First-principles data

DFT-r2SCAN gives antipolar orthorhombic Pbca ZrO2 with a germanium cation fraction of 6.25% (stress-free, one quasi-random Zr30Ge2O64 cell) (remark: not checked against measurements) a shortest edge length of the pseudo-cubic unit cell of 5.039 angstrom, a second-longest pseudocubic lattice parameter of 5.082 angstrom and a longest cell edge in the pseudocubic setting of 5.237 angstrom.

DFT (LDA) predicts that Hf0.5Zr0.5O2:Gd (18.8 cat%) in the monoclinic P21/c phase with compensating V_O on 4.69% of sites (stress-free, one quasi-random Hf13Zr13Gd6O61 cell) (remark: not checked against measurements) has a shortest edge length of the pseudo-cubic unit cell of 5.152 angstrom, a second-longest pseudocubic lattice parameter of 5.182 angstrom and a longest cell edge in the pseudocubic setting of 5.281 angstrom.

r2SCAN+rVV10 predicts that 12.5 cat.% V-doped tetragonal HfO2 (P42/nmc) with compensating vacancies on 3.12% of cation sites (stress-free, one quasi-random Hf27V4O64 cell) (remark: not checked against measurements; the tetragonal cell is distorted, and is tetragonal only on average) has a shortest edge length of the pseudo-cubic unit cell of 5.028 angstrom, a second-longest pseudocubic lattice parameter of 5.036 angstrom and a longest cell edge in the pseudocubic setting of 5.228 angstrom.

DFT (LDA) gives antipolar orthorhombic ZrO2 (Pbca) with 12.5 cat.% Al, 6.25 cat.% Si and charge-compensating oxygen vacancies (3.12% of O sites) (stress-free, one quasi-random Zr26Al4Si2O62 cell) (remark: not checked against measurements) a shortest edge length of the pseudo-cubic unit cell of 4.950 angstrom, a second-longest pseudocubic lattice parameter of 5.004 angstrom and a longest cell edge in the pseudocubic setting of 5.091 angstrom.

DFT-r2SCAN gives tetragonal (P42/nmc) ZrO2 with Ce on 12.5% of the cation sites (clamped to the polar phase's (111) plane at 0% biaxial strain, in its own lowest orientation, one quasi-random Zr28Ce4O64 cell) (remark: not checked against measurements) a shortest edge length of the pseudo-cubic unit cell of 5.137 angstrom, a second-longest pseudocubic lattice parameter of 5.142 angstrom and a longest cell edge in the pseudocubic setting of 5.272 angstrom.

DFT (LDA) gives polar orthorhombic (Pca21) Hf0.5Zr0.5O2 with Gd on 6.25% of the cation sites and compensating vacancies on 1.56% of the O sites (clamped to the polar phase's (111) plane at 0% biaxial strain, in its own lowest orientation, one quasi-random Hf15Zr15Gd2O63 cell) (remark: not checked against measurements) a shortest edge length of the pseudo-cubic unit cell of 5.018 angstrom, a second-longest pseudocubic lattice parameter of 5.052 angstrom and a longest cell edge in the pseudocubic setting of 5.207 angstrom.

DFT (LDA) gives antipolar orthorhombic Pbca Hf0.5Zr0.5O2 with a calcium cation fraction of 3.12% and a compensating oxygen-vacancy concentration of 1.56% of O sites (clamped to the polar phase's (001) plane at -3% biaxial strain, in its own lowest orientation, one quasi-random Zr16Hf15CaO63 cell) (remark: not checked against measurements) a shortest edge length of the pseudo-cubic unit cell of 4.851 angstrom, a second-longest pseudocubic lattice parameter of 5.043 angstrom and a longest cell edge in the pseudocubic setting of 5.249 angstrom.

DFT (LDA) predicts that the antipolar Pbca phase of Hf0.5Zr0.5O2 with 9.38% of anion sites occupied by N and 4.69% of O sites left vacant for charge compensation (stress-free, one quasi-random Hf16Zr16O55N6 cell) (remark: not checked against measurements) has a shortest edge length of the pseudo-cubic unit cell of 5.001 angstrom, a second-longest pseudocubic lattice parameter of 5.072 angstrom and a longest cell edge in the pseudocubic setting of 5.138 angstrom.

DFT-PBEsol gives Hf0.5Zr0.5O2:Sc (6.25 cat%) in the monoclinic P21/c phase with compensating V_O on 1.56% of sites (clamped to the polar phase's (001) plane at +1% biaxial strain, in its own lowest orientation, one quasi-random Hf15Zr15Sc2O63 cell) (remark: not checked against measurements) a shortest edge length of the pseudo-cubic unit cell of 5.084 angstrom, a second-longest pseudocubic lattice parameter of 5.239 angstrom and a longest cell edge in the pseudocubic setting of 5.285 angstrom.

DFT (LDA) predicts that ZrO2 in the tetragonal P42/nmc structure with Co replacing 6.25% of the cations, charge-balanced by vacancies on 3.12% of the O sites (stress-free, one quasi-random Zr30Co2O62 cell) (remark: not checked against measurements) has a shortest edge length of the pseudo-cubic unit cell of 5.026 angstrom, a second-longest pseudocubic lattice parameter of 5.029 angstrom and a longest cell edge in the pseudocubic setting of 5.085 angstrom.

DFT-r2SCAN gives tetragonal Hf0.5Zr0.5O2:Ti (P42/nmc, Ti at 3.12% of cations) (stress-free, one quasi-random Zr16Hf15TiO64 cell) (remark: not checked against measurements) a shortest edge length of the pseudo-cubic unit cell of 5.071 angstrom, a second-longest pseudocubic lattice parameter of 5.071 angstrom and a longest cell edge in the pseudocubic setting of 5.215 angstrom.

DFT-HSE06 gives (Al, Nb) co-doped monoclinic Hf0.5Zr0.5O2 (P21/c) with 12.5% Al and 12.5% Nb on the cation sites (stress-free, one quasi-random Hf12Zr12Al4Nb4O64 cell) (remark: not checked against measurements) a shortest edge length of the pseudo-cubic unit cell of 5.068 angstrom, a second-longest pseudocubic lattice parameter of 5.079 angstrom and a longest cell edge in the pseudocubic setting of 5.309 angstrom.

r2SCAN+rVV10 gives ZrO2 in the tetragonal P42/nmc structure with La replacing 6.25% of the cations, charge-balanced by vacancies on 1.56% of the O sites (clamped to the polar phase's (111) plane at +2% biaxial strain, in its own lowest orientation, one quasi-random Zr30La2O63 cell) (remark: not checked against measurements; the tetragonal cell is distorted, and is tetragonal only on average) a shortest edge length of the pseudo-cubic unit cell of 5.145 angstrom, a second-longest pseudocubic lattice parameter of 5.166 angstrom and a longest cell edge in the pseudocubic setting of 5.264 angstrom.

DFT-r2SCAN predicts that germanium-doped HfO2, orthorhombic, space group Pbcn (No. 60), 18.8% cation-site doping (stress-free, one quasi-random Hf26Ge6O64 cell) (remark: not checked against measurements) has a shortest edge length of the pseudo-cubic unit cell of 4.828 angstrom, a second-longest pseudocubic lattice parameter of 5.122 angstrom and a longest cell edge in the pseudocubic setting of 5.627 angstrom.

r2SCAN+rVV10 predicts that antipolar orthorhombic Pbca ZrO2 with a calcium cation fraction of 3.12% and a compensating oxygen-vacancy concentration of 1.56% of O sites (stress-free, one quasi-random Zr31CaO63 cell) (remark: not checked against measurements) has a shortest edge length of the pseudo-cubic unit cell of 5.036 angstrom, a second-longest pseudocubic lattice parameter of 5.105 angstrom and a longest cell edge in the pseudocubic setting of 5.265 angstrom.

DFT-PBEsol predicts that antipolar orthorhombic ZrO2 (Pbca) with 6.25 cat.% Al, 3.12 cat.% Ge and charge-compensating oxygen vacancies (1.56% of O sites) (stress-free, one quasi-random Zr29Al2GeO63 cell) (remark: not checked against measurements) has a shortest edge length of the pseudo-cubic unit cell of 5.006 angstrom, a second-longest pseudocubic lattice parameter of 5.038 angstrom and a longest cell edge in the pseudocubic setting of 5.210 angstrom.

r2SCAN+rVV10 predicts that Lu,Ta co-doped antipolar orthorhombic Pbca HfO2 with 12.5% Lu and 12.5% Ta on the cation sites (stress-free, one quasi-random Hf24Lu4Ta4O64 cell) (remark: not checked against measurements) has a shortest edge length of the pseudo-cubic unit cell of 4.997 angstrom, a second-longest pseudocubic lattice parameter of 5.058 angstrom and a longest cell edge in the pseudocubic setting of 5.220 angstrom.

DFT-r2SCAN gives Hf0.5Zr0.5O2:Er (6.25 cat%) in the monoclinic P21/c phase with compensating V_O on 1.56% of sites (clamped to the polar phase's (001) plane at 0% biaxial strain, in its own lowest orientation, one quasi-random Hf15Zr15Er2O63 cell) (remark: not checked against measurements) a shortest edge length of the pseudo-cubic unit cell of 5.065 angstrom, a second-longest pseudocubic lattice parameter of 5.277 angstrom and a longest cell edge in the pseudocubic setting of 5.322 angstrom.

r2SCAN+rVV10 gives antipolar orthorhombic Pbca ZrO2 with a cerium cation fraction of 37.5% (stress-free, one quasi-random Zr20Ce12O64 cell) (remark: the antipolar phase is strongly distorted) a shortest edge length of the pseudo-cubic unit cell of 5.235 angstrom, a second-longest pseudocubic lattice parameter of 5.239 angstrom and a longest cell edge in the pseudocubic setting of 5.326 angstrom.

DFT-PBEsol predicts that antipolar orthorhombic Pbca Hf0.5Zr0.5O2 with a carbon cation fraction of 3.12% (stress-free, one quasi-random Zr16Hf15CO64 cell) (remark: not checked against measurements) has a shortest edge length of the pseudo-cubic unit cell of 5.017 angstrom, a second-longest pseudocubic lattice parameter of 5.065 angstrom and a longest cell edge in the pseudocubic setting of 5.231 angstrom.

DFT-r2SCAN predicts that tetragonal (P42/nmc) Hf0.5Zr0.5O2 with Ba on 6.25% of the cation sites and compensating vacancies on 3.12% of the O sites (clamped to the polar phase's (001) plane at +2% biaxial strain, in its own lowest orientation, one quasi-random Hf15Zr15Ba2O62 cell) (remark: not checked against measurements; the tetragonal cell is distorted, and is tetragonal only on average) has a shortest edge length of the pseudo-cubic unit cell of 5.084 angstrom, a second-longest pseudocubic lattice parameter of 5.152 angstrom and a longest cell edge in the pseudocubic setting of 5.419 angstrom.

DFT (LDA) gives monoclinic HfO2 (P21/c), 6.25% Si on cation sites, with adjacent dopant planes stacked along the polar phase's c axis (stress-free, Hf30Si2O64 cell) (remark: not checked against measurements) a shortest edge length of the pseudo-cubic unit cell of 5.021 angstrom, a second-longest pseudocubic lattice parameter of 5.079 angstrom and a longest cell edge in the pseudocubic setting of 5.237 angstrom.

r2SCAN+rVV10 gives Hf0.5Zr0.5O2 in the tetragonal P42/nmc structure with Mg replacing 6.25% of the cations, charge-balanced by vacancies on 3.12% of the O sites (clamped to the polar phase's (001) plane at 0% biaxial strain, in its own lowest orientation, one quasi-random Hf15Zr15Mg2O62 cell) (remark: not checked against measurements; the tetragonal cell is distorted, and is tetragonal only on average) a shortest edge length of the pseudo-cubic unit cell of 5.045 angstrom, a second-longest pseudocubic lattice parameter of 5.061 angstrom and a longest cell edge in the pseudocubic setting of 5.220 angstrom.

r2SCAN+rVV10 gives antipolar orthorhombic (Pbca) HfO2 with La on 6.25% of the cation sites and Mo on 3.12% of the cation sites (stress-free, one quasi-random Hf29La2MoO64 cell) (remark: not checked against measurements) a shortest edge length of the pseudo-cubic unit cell of 5.033 angstrom, a second-longest pseudocubic lattice parameter of 5.085 angstrom and a longest cell edge in the pseudocubic setting of 5.244 angstrom.